DFT results

PBEsol run on TaNi7 (space group P-6m2) finished: formation energy from the elements = -0.15 eV atom⁻¹
BEEF-vdW run on ordered Ni3Sn0.25Si0.75 (space group P4/mmm) finished: formation energy from the elements = -0.36 eV atom⁻¹
MACE-MPA-0 (machine-learned potential) run on Y2CoIr2Au (space group C2/m) finished: formation energy from the elements = -0.59 eV atom⁻¹
LDA run on VPb2 (space group P6222) (remark: not the ground state; doubtful: it includes the strain energy of another functional's geometry) finished: formation energy from the elements = 0.60 eV atom⁻¹
HSE06 run on Cd3Sn2Se3TeS (space group Cm) finished: formation energy from the elements = -0.48 eV atom⁻¹
HSE06 run on GeSi6C (space group R3m) (remark: doubtful: it includes the strain energy of another functional's geometry) finished: formation energy from the elements = 0.25 eV atom⁻¹
r2SCAN run on MoWO5 (space group Amm2) finished: formation energy from the elements = -2.17 eV atom⁻¹
rVV10 run on C10H6As4Te4 (space group Fmmm) finished: formation energy from the elements = 0.41 eV atom⁻¹
r2SCAN run on MgLaYO4 (space group Aem2) finished: formation energy from the elements = -3.52 eV atom⁻¹
r2SCAN run on Rh4NiPtAl6 (space group C2/m) finished: formation energy from the elements = -1.04 eV atom⁻¹
PBEsol run on IrPt2Al4 (space group C2/m) finished: formation energy from the elements = -0.69 eV atom⁻¹
PBEsol run on Ti6Co5Pd (space group Immm) finished: formation energy from the elements = -0.40 eV atom⁻¹